DFT results

## a-InGaZnO<sub>4</sub> model prepared by cooling at 3 K/ps, Ga atom (bonded to 4 O at 1.79 to 1.89 Å), quenched structure 3, no defects
r2SCAN results
remark: such values missed their lab check; a learned potential made the glass
quadrupole coupling C_Q of ⁷¹Ga: -21.0 MHz
field-gradient asymmetry η: 0.52